Calculated properties

Na$_{2}$Se$_{2}$O$_{7}$ in P$\bar{1}$, #2 by DFT (r2SCAN) => density 3.41 g/cm³, energy above competing phases -9 meV/atom, cohesive energy 3.60 eV/atom
MnSn$_{7}$O$_{16}$ in R$\bar{3}$, #148 by r²SCANh => volume 11 Å³/atom
beta-cristobalite SiO2 in I-42d by hybrid DFT (HSE06) => formation energy -2.9 eV/atom; vs experiment: SiO2 (alpha quartz, P3121): formation enthalpy -910.94 kJ/mol
CaPd3Bi2 in C2/m, (20-1) surface by the study of adsorption in HSE06+D4 (starting from r²SCAN's structures) => adsorption energy of H by HSE06+D4 -0.02 eV, adsorption energy of S by HSE06+D4 -1.59 eV, adsorption energy of H less that of S by HSE06+D4 1.57 eV
UCoAs$_{2}$ in P4/nmm, #129, (201) surface by DFT (r2SCAN) => work function 4.3 eV
monoclinic NbTe2 in C2/m, scheme: MBD-FI, parts: layers by HSE06+TS (on r²SCAN+rVV10's structures) => exfoliation energy in HSE06+TS 38.38 meV/Å²
TaFeSi in Pnma, #62 by r²SCAN+rVV10 => volume 14 Å³/atom
V$_{3}$SiC in Cmcm, #63 by r²SCAN+rVV10 => bulk modulus 234 GPa
Ta$_{2}$Ni$_{3}$Ru$_{3}$ in Pmmm, #47, (112) surface by DFT (r2SCAN) (remark: on (112), with the saddle 0.77 eV below the gas) => barrier to splitting gaseous H2S in r2SCAN 0.00 eV
Sc$_{4}$S$_{3}$ in Cmmm, #65 by DFT (r2SCAN) => formation energy -1.8 eV/atom
Ga$_{2}$VO$_{4}$ in Imma, #74 by r²SCAN+U+rVV10 => volume 10 Å³/atom
RbGaSn3 in I4mm by r²SCAN+rVV10 => volume 29 Å³/atom